Simulation summary

Formula & Space group & System & Method & Remark & Result \\
\hline
interstitial O in a bcc Mo Σ27 (1 4̄ 1)/(1̄1 4̄ 5) asymmetric GB with 35.4° misorientation & - & MLIP stability rank 3/87 (rank 1 most stable), solute coverage 0.79 atoms/nm² & RPBE & not checked against measurements & segregation energy, E_seg = E(segregated) − E(most stable site in bulk Mo) -2.36 eV \\
Ti–Cr pair (neutral atoms, isolated) & - & lowest state found, referenced to the free atoms & scalar-relativistic PBE0 & not checked against measurements & pair potential V(r) at r = 0.2 Å 9934.8 eV; pair potential V(r) at r = 0.25 Å 6169.7 eV; pair potential V(r) at r = 0.3 Å 3971.0 eV; pair potential V(r) at r = 0.35 Å 2654.0 eV; pair potential V(r) at r = 0.4 Å 1848.6 eV; pair potential V(r) at r = 0.45 Å 1339.3 eV \\
otherwise H-passivated Si(001)-2×1 surface with non-rebonded SB steps & - & reaction SiH2Cl2(g) → SiHCl2* + H* (dissociative adsorption) at two neighbouring atoms of a step's edge (bare Si and bare Si), slab model with a 4.73 nm² lateral cell & transition-state theory on rev-vdW-DF2//r²SCAN+rVV10 & r2SCAN+rVV10 missed its lab check on barriers; a spin crossing wasn't calculated & log10 of the rate in s⁻¹ per unoccupied site for gas-phase reactant at 1 Torr crossing the barrier at 400 °C 3.1; log10 of the rate in s⁻¹ per unoccupied site for gas-phase reactant at 1 Torr crossing the barrier at 600 °C 2.8; log10 of the rate in s⁻¹ per unoccupied site for gas-phase reactant at 1 Torr crossing the barrier at 800 °C 2.6; log10 of the rate in s⁻¹ per unoccupied site for gas-phase reactant at 1 Torr crossing the barrier at 1000 °C 2.5; log10(k/s⁻¹) from the adsorbed state at 400 °C 11.6; log10(k/s⁻¹) from the adsorbed state at 600 °C 11.6 \\
cyclo[C(CHC)CHCHCHCHCH]* + O* → cyclo[C(CHC)CHCCHCHCH]* + OH* on Ru(101̄1) & - & - & harmonic transition-state theory on r²SCAN+rVV10//rev-vdW-DF2 & the same calculation in rev-vdW-DF2 missed its lab check on barriers; close to its periodic image, so may depend on the cell's size & log10 of the forward rate coefficient in s⁻¹ per surface site at 200 °C, for unit coverages of the reactants -6.1; log10 of the forward rate coefficient in s⁻¹ per surface site at 300 °C, for unit coverages of the reactants -2.7; log10 of the forward rate coefficient in s⁻¹ per surface site at 400 °C, for unit coverages of the reactants -0.3; base-10 logarithm of the per-site reverse rate constant in s⁻¹ at 300 °C and unit coverages 3.3 \\
the first transition state in the aqueous cleavage of the Ge-Ge bond of GeH(GeH3)2-GeH3 (a cluster model of germanium) by F⁻ & - & 3 further explicit waters, etchant at 1 mol/L, direct path with no adduct; at this point: Ge-F forms and Ge-Ge breaks & B3LYP-D4/C-PCM & - & interatomic distance r(Ge-Ge) for the bond to the departing group 3.624 angstrom; modulus of the imaginary frequency ωi 132 cm^-1; germanium–fluorine separation along the forming bond 1.860 angstrom; angle between the forming bond and the leaving-group bond 168 deg \\
RhSi & Pnma & Ni on Si's site & r²SCAN + defect scattering theory & not checked against measurements; only the initial slope, as a whole at.% may add far less; it's magnetic in only some functionals & direction-averaged residual resistivity per atomic percent in the dilute limit 131 μΩ cm per at.%; specific residual resistivity along the a axis (dilute limit) 294 μΩ cm per at.%; dρ_0,b/dc (c → 0) 24.2 μΩ cm per at.%; residual resistivity increase per at.% of defects along [001], dilute limit 74.7 μΩ cm per at.% \\
otherwise hydrogen-covered 4H-SiC(0001) & - & reaction BH2* → BH* + H* (decomposition of an adsorbed fragment; the group's H moves to a surface Si atom that is two bonds from its site) at two neighbouring top atoms (Si-BH2 and bare Si), slab model with a 0.98 nm² lateral cell & transition-state theory on RPBE//r²SCAN+rVV10 & r2SCAN+rVV10 missed its lab check on barriers & log10 k (k in s⁻¹) at 1100 °C 10.1; log10 k (k in s⁻¹) at 1350 °C 10.5; log10 k (k in s⁻¹) at 1600 °C 10.8 \\
amorphous Ga-Zn oxide (Ga:Zn = 2:1) & - & O atom (bonded to 2 Ga and 1 Zn; 3.65 Å from the defect) at interstitial H (charge -1; as a hydroxyl; nearest metals Zn at 2.6 Å, Zn at 2.6 Å, Zn at 2.6 Å, Zn at 2.7 Å and Zn at 2.7 Å) & r2SCAN meta-GGA & such values missed their lab check; a learned potential made the glass; metals trap two of the electrons, and in HSE06 such forms are almost never as stable as charge +1; includes a lasting rearrangement of the glass & oxygen-17 quadrupolar coupling C_Q 5.67 MHz; electric field gradient asymmetry parameter 0.23 \\
non-crystalline Si₃N₄ with 4.3 surface NH₂ and 4.3 surface NH per square nanometer & - & reaction [C5H7O2]* + Ru(dmpd)2 → dmpd* + [C5H7O2]Ru(dmpd) (Ru(dmpd)2 = bis(2,4-dimethylpentadienyl)ruthenium) at a full inhibitor layer of acetylacetone (enol) (bound by Hacac + NH2* → C5H7O2* + NH3; 3.4 per nm²), less one molecule per cell,, 1.16 nm² supercell, gas pressure 10 Pa & transition-state theory on rev-vdW-DF2//r²SCAN+rVV10 & not checked against measurements; from a constrained structure, not a true saddle; its edge-sharing tetrahedra may be unusually reactive; one patch of a glass that a learned potential made; the final products' energy is unknown; the slab has a lower form; with estimated vibrations & log10(net TOF / s⁻¹) at 150 °C, without competing reactions -78.2; log10(net TOF / s⁻¹) at 250 °C, without competing reactions -63.7; log10(net TOF / s⁻¹) at 350 °C, without competing reactions -53.8 \\
Nb₅Te₄ & I4/m, #87 & r2SCAN-relaxed structure & HSE06 hybrid DFT & - & Sharvin conductance per unit area through the (001) plane 0.398 ×10¹⁵ S/m²; Sharvin conductance per unit area through the (100) plane 0.269 ×10¹⁵ S/m²; Sharvin conductance per unit area through the (110) plane 0.271 ×10¹⁵ S/m²; Sharvin conductance per unit area through the (101) plane 0.385 ×10¹⁵ S/m²; Sharvin conductance per unit area through the (111) plane 0.375 ×10¹⁵ S/m² \\
[Cu(CHO₂)(H₂O)₅]+ (solvent: water) & - & octahedral, doublet, ligand bound by 1 carboxyl O; ligand, in any protonation state: formate & B3LYP-D4/C-PCM with no outer waters & - & O-H bond distance (most positive H) 0.972 angstrom; ZPE correction 380.2 kJ mol⁻¹; CN_Cu 6 \\
(0001)-oriented α-Al₂O₃ with a hydroxylated surface (15.3 bridging OH sites/nm²) & - & band of the Mo-O stretch of O bonded to Al and Mo (one mode per cell) at the reacting site before the step O-MoF5* + H2O → O-MoF4(OH)* + HF (earlier: MoF6 binds at O-H and loses F as HF), computational cell 1.4 nm² in area & r²SCAN+rVV10 & - & bond length averaged over the stretching bonds 1.759 angstrom; longitudinal interatomic force constant (Cartesian IFC) of the bond 31.9 eV/Å² \\
low-density amorphous InGaZnO₄ (4.75 g/cm³) & - & O atom (bonded to 3 Ga at 1.85 to 1.93 Å), pristine, quenched model 2 & r²SCAN with semicore states & such values missed their lab check; a learned potential made the glass & oxygen-17 quadrupolar coupling C_Q 5.21 MHz \\
Cl in place of Al at the Σ = 3 (112) symmetric tilt grain boundary (tilt axis [11̄0]) in L1_2 Al₃Sc & - & one segregated atom for every 1.64 nm² of boundary & r2SCAN meta-GGA & not checked against measurements; the host has moments that may be an artifact; the cut leaves faces that lie above the crystal's plain ones & solute-induced change in the work of separation per solute atom in the Rice-Wang model, lowest-energy site on either fracture surface (negative = embrittling) -3.14 eV; change in the Griffith work of interfacial separation due to the solute (most stable site on either fracture surface) -0.31 J/m^2; FS segregation energy of the solute from a substitutional site in bulk Al₃Sc, minimum-energy site on either fracture surface (negative = bound) -4.66 eV \\
the reaction SiIOC(CH3)(CHC(CH3)(O))* → SiOC(CH3)(CHC(CH3)(O))* + I* on Si-terminated PtSi(011) (axes b < a < c) & - & - & harmonic transition-state theory on optB88-vdW//rev-vdW-DF2 & the same calculation in rev-vdW-DF2 missed its lab check on barriers & log10(kf/s⁻¹) at 200 °C 9.3; log10(kf/s⁻¹) at 300 °C 9.8; log10(kf/s⁻¹) at 400 °C 10.2; base-10 logarithm of the per-site reverse rate constant in s⁻¹ at 300 °C and unit coverages 9.5 \\
wurtzite Al0.75Sc0.25N with compensating vacancies on 4.17% of the cation sites and compensating vacancies on 4.17% of the N sites & - & stress-free, one quasi-random Al34Sc12N46 cell, lowest unconstrained path found for polarization reversal in 48 formula units & HSE06 on r²SCAN+rVV10 geometries & not checked against measurements & ferroelectric switching barrier 51.7 meV per formula unit \\
hexagonal La2O3 & P-3m1 & N on O's site next to a vacancy of La, charge +1, spin 1/2, on the O site with 4 La at a mean 2.39 Å, about C1 symmetry, nucleus: O with 1 N at 1.37 Å and 3 La at 2.55 to 2.58 Å, 1.37 Å from the atom with the most spin & HSE06 hybrid DFT & - & a_iso(¹⁷O) -14.7 MHz; axial component of the ¹⁷O hyperfine tensor, (A∥ − A_iso)/2 -24.8 MHz; eQV_zz/h at the ¹⁷O nucleus -11.3 MHz; asymmetry parameter η 0.26; spin-up minus spin-down electron count in the atom's Voronoi cell 0.134 electrons; integrated s spin density inside the atomic PAW sphere 0.002 electrons \\
van der Waals stack of 4 MoSe₂ monolayers arranged as AbA/BcB/AbA/BcB & - & stacking order: bottom → top, anions: uppercase & rev-vdW-DF2 & not checked against measurements & lattice constant set equal to that of the freestanding monolayer 3.294 angstrom; binding energy per interface between layers 22.60 meV/Å^2; out-of-plane potential difference (top minus bottom, in vacuum) -54.9 mV; out-of-plane polarization P_2D (positive upward) -0.486 pC/m \\
phosphorus-for-selenium substitution paired with a neighbouring selenium vacancy within the same selenium sublayer of free-standing 1L 2H-WSe₂ & - & - & HSE06 hybrid DFT & such sites, shapes and spins missed their lab check & total magnetic moment (spin only) in charge state +1 0.0 μ_B; nearest-neighbour P–W distance in charge state +1 2.38 angstrom; q_Bader(P), charge state +1 -0.59 e; total magnetic moment (spin only) in charge state 0 1 μ_B; nearest-neighbour P–W distance in charge state 0 2.39 angstrom; q_Bader(P), charge state 0 -0.60 e \\
amorphous phase of In-Ga-Zn-O with 1:2:1 cation stoichiometry & - & H atom (of a hydroxyl; nearest O at 0.977 and 1.90 Å; its O has In at 2.21 Å (which has 6 O), In at 2.25 Å (5 O)) at interstitial H (charge +1; as a hydroxyl; nearest metals Ga at 2.4 Å, In at 2.6 Å, In at 2.7 Å, In at 2.9 Å and In at 3.0 Å) & LAK on r²SCAN geometries & such values missed their lab check, which had only other elements; a learned potential made the glass & C_Q(²H) 0.253 MHz; electric field gradient asymmetry parameter 0.07 \\
Y in place of Al at the 180° domain wall on (10-10) in wurtzite AlN & - & the zigzag inversion boundary IDB*, charge 0, one defect per 185 Å² of wall & r²SCAN+rVV10 & not checked against measurements & defect binding energy at the domain wall, where positive values favour binding 0.084 eV; absolute difference in defect energy between the two domains 0.000 eV \\
gas-phase dissociative electron attachment e⁻ + In(allyl)Me → In(allyl)⁻ + CH3 & - & - & PBE0-D3(BJ)//ωB97X-D3(BJ) & not checked against measurements & reaction threshold energy from thermochemistry at 0 K 0.58 eV \\
α-cristobalite SiO₂(101) surface with 4.9 single silanol groups per nm² & - & C atom (in C3H7Cl3MoO; bonded to H, O and 2 C) of the adsorbed product of the step O-MoCl4* + iPrOH → O-MoCl3(OiPr)* + HCl (earlier: MoCl5 binds at O-H and loses Cl as HCl), coverage = 0.61/nm2 & PBEsol ΔSCF on r²SCAN+rVV10 geometries & not checked against measurements; the product may have lower forms & core-level C 1s binding-energy shift (relative to C bonded to H, O and 2 C in gaseous iPrOH) 0.07 eV \\
clean (010) facet of α-MoO₃ & - & ligand transfer O* + SiF4 → O-SiF3* + F*, which hands F to a top Mo atom (originally bonded to 6 O), periodic surface cell, 1.29 nm² in area & transition-state theory on ωB97M-V//r²SCAN+rVV10 & not checked against measurements; a lower path may exist; the slab may be too thin & base-10 logarithm of the forward rate per unoccupied site in s⁻¹, from the gas at 1 Torr, 150 °C -12.9; base-10 logarithm of the forward rate per unoccupied site in s⁻¹, from the gas at 1 Torr, 250 °C -10.2; base-10 logarithm of the forward rate per unoccupied site in s⁻¹, from the gas at 1 Torr, 350 °C -8.4; log10(k/s⁻¹) from the adsorbed state at 150 °C -5.3; log10(k/s⁻¹) from the adsorbed state at 250 °C -2.1; log10(k/s⁻¹) from the adsorbed state at 350 °C 0.0 \\
amorphous Ta36Al54N10 & - & melt-quenched, atoms at rest & LDA + Kubo-Greenwood on PBEsol geometries & the same calculation in r2SCAN missed its lab check on glasses; a learned potential made the glass & residual resistivity 191 uOhm cm \\
the sublimation 2 SnCl2(s) → Sn2Cl4(g) & - & chain structure, space group Pnma, 4 formula units per primitive cell & PBE0-D4//rev-vdW-DF2 & the same calculation in rev-vdW-DF2 missed its lab check on differences between like compounds & E_sub (no ZPE or thermal corrections) 166.1 kJ mol⁻¹; enthalpy change on sublimation at 298 K 161.7 kJ mol⁻¹ \\
bimolecular surface reaction of Zn(C2H5) and IrCl3 adsorbates to Zn(C2H5)Cl and IrCl2 adsorbates on the (111) face of iridium & - & - & optB88-vdW//rev-vdW-DF2 & this method puts whole depositions too far uphill; a bond is so stretched that an adsorbate may be little more than its pieces & reaction energy for separately adsorbed reactants and products -0.12 eV \\
Al substituting for Ni at the coincidence interface of NiAl(110) with bcc Ta(110) & - & 0.70 nm² per antisite atom, 2:3 coincidence of surface unit cells, 0° in-plane rotation, strain in Ta of 0.1% and 0.1% & RPBE & not checked against measurements; an idealized interface, with no sites tried inside the Ta & lowest segregation energy, referenced to a substitutional site in bulk NiAl (negative values favour segregation) -0.47 eV \\
gas-phase dissociative ionization e⁻ + Sb(vinyl)3 → Sb(vinyl)2 + C2H3⁺ + 2 e⁻ & - & - & ωB97M-V//ωB97X-D3(BJ) & not checked against measurements & reaction threshold energy from thermochemistry at 0 K 11.15 eV \\
gas-phase reaction Ag(NEt2) → Ag + NEt2 & - & - & PBE0-D3(BJ) & not checked against measurements & reaction enthalpy for bond cleavage at 298 K 113.9 kJ mol⁻¹; ΔS(298 K, 1 bar) for the reaction 130 J/(mol K) \\
free-standing (100) slab of antipolar orthorhombic (Pbca) HfO₂ with 6 cation layers & - & hkl for a 10.0 × 5.2 × 5.0 Å cell, ε_biax = -1.5%, bare & one-shot HSE06 on r²SCAN+rVV10 orbitals and geometries & this method missed its lab check; the k-mesh can miss a band edge & bulk-referenced IP of the surface with the higher vacuum energy 8.96 eV; bulk-referenced ionization potential on the side with the lower vacuum level 8.61 eV \\
dissociation of adsorbed Al(N(CH₃)₂)(C₂H₅) into adsorbed Al(N(CH₃)₂) and C₂H₅ on Al-terminated Al₃Ta(110) & - & - & rev-vdW-DF2 & this method missed its lab check; the saddle has no imaginary mode on a rigid slab & activation barrier relative to the adsorbed reactant 1.03 eV \\